| Compound | Symmetry | System | Functional | Phonon thermal conductivity in the c direction at 300 K from the BTE with r2SCAN+U force constants [W/(m·K)] |
|---|---|---|---|---|
| CuCoO2 | P63/mmc | temperature: 300 | r2SCAN+U | 122.83 |